Calculated properties

1. MoO₁₂W₃ in I4mm, No. 107, external pressure of 12 GPa: PBEsol (remark: doubtful) conduction-band effective mass 0.23 m_0